{"formula": "hcp copper", "case": "(101̄0) face", "xc": "r2SCAN+rVV10", "work function [eV]": 4.81, "experiment": "Cu (Fm-3m): work function 4.7 eV (photoelectric)"}
{"formula": "Mo₅Cr₄", "sg": "I4/mmm", "case": "(631) face, spin polarisation off", "xc": "LDA", "work function [eV]": 4.40}
{"formula": "ZrPtSi", "sg": "Pnma", "case": "(112) face", "xc": "PBEsol", "work function [eV]": 4.36}
{"formula": "A15 Zr₃Hg", "case": "(221) face", "xc": "r2SCAN", "work function [eV]": 3.60}
{"formula": "body-centered cubic vanadium", "case": "(100) face", "xc": "PBEsol", "work function [eV]": 3.85, "experiment": "V (Im-3m): work function 4.12 eV (thermionic)"}
{"formula": "PaZr₂", "sg": "Cmcm", "case": "(130) face", "xc": "r2SCAN+rVV10", "work function [eV]": 3.86}
{"formula": "Mn₅Ga₂Si", "sg": "Cmcm", "case": "(001) face", "xc": "r2SCAN", "work function [eV]": 4.05}
{"formula": "InTe2Se", "sg": "P21/m", "case": "(001) surface", "xc": "r2SCAN+rVV10", "work function [eV]": 4.83}
{"formula": "CoBe", "sg": "Pm-3m", "case": "(110) surface", "xc": "r2SCAN", "work function [eV]": 4.91}
{"formula": "La₃Ni₄Si₄", "sg": "Immm", "case": "(013) face, spin polarisation off", "xc": "PBEsol", "work function [eV]": 3.02}
{"formula": "Pd₂SnBi", "sg": "Pmmn", "case": "(101) face", "xc": "r2SCAN+rVV10", "work function [eV]": 4.46}
{"formula": "In₅Sn₂Bi₅", "sg": "C2/m", "case": "(313̄) face", "xc": "RPBE", "work function [eV]": 3.80}
{"formula": "Cu3Au-type ScPt₃", "case": "(110) face", "xc": "r2SCAN", "work function [eV]": 4.49}
{"formula": "NdCu4Al8", "sg": "I4/mmm", "case": "(310) surface", "xc": "r2SCAN", "work function [eV]": 4.19}
{"formula": "La₃MgN", "sg": "Pm3̄m", "case": "(111) face", "xc": "r2SCAN+rVV10", "work function [eV]": 3.20}
{"formula": "CeTmRu", "sg": "Pnma", "case": "(101) face", "xc": "r2SCAN", "work function [eV]": 3.03}
{"formula": "Pd₅Te₂", "sg": "C2/m", "case": "(201̄) face", "xc": "r2SCAN", "work function [eV]": 4.75}
{"formula": "PrNiSi2", "sg": "Cmcm", "case": "(001) surface, no spin", "xc": "PBEsol", "work function [eV]": 3.94}
{"formula": "Hf₃PtN", "sg": "Cmcm", "case": "(130) face", "xc": "r2SCAN", "work function [eV]": 3.92}
{"formula": "Co₃Ge₅Si", "sg": "C2/m", "case": "(112) face", "xc": "r2SCAN", "work function [eV]": 4.50}
{"formula": "Ti₂GaN MAX phase", "case": "(101̄2) face", "xc": "r2SCAN+rVV10", "work function [eV]": 3.65}
{"formula": "CaYMg₆", "sg": "P4/mmm", "case": "(112) face", "xc": "r2SCAN", "work function [eV]": 3.63}
{"formula": "YRu₃Si₂", "sg": "P6/mmm", "case": "(303̄1) face", "xc": "r2SCAN", "work function [eV]": 4.28}
{"formula": "AuSi", "sg": "Cmcm", "case": "(100) face", "xc": "r2SCAN+rVV10", "work function [eV]": 4.50}
{"formula": "Ba5Ag2Au2", "sg": "Cmce", "case": "(110) surface", "xc": "r2SCAN", "work function [eV]": 2.28}
{"formula": "AcIr₂Zn₄", "sg": "P4₂/mnm", "case": "(211) face", "xc": "r2SCAN", "work function [eV]": 3.81}
{"formula": "TaV₃C", "sg": "Pnma", "case": "(100) face", "xc": "PBEsol", "work function [eV]": 4.62}
{"formula": "Ag2CdZn", "sg": "P4/mmm", "case": "(101) surface", "xc": "r2SCAN", "work function [eV]": 4.26}
{"formula": "Fe₆Ga", "sg": "R3̄m", "case": "(112̄3) face", "xc": "r2SCAN", "work function [eV]": 4.27}
{"formula": "BaPtAuSn2", "sg": "P4/nmm", "case": "(100) surface", "xc": "r2SCAN", "work function [eV]": 3.74}
{"formula": "MnFe₄", "sg": "Fmmm", "case": "(010) face", "xc": "r2SCAN", "work function [eV]": 4.51}
{"formula": "ordered Hf₀.₅Zr₀.₅Zn", "sg": "Fm3̄m", "case": "(310) face", "xc": "r2SCAN", "work function [eV]": 3.91}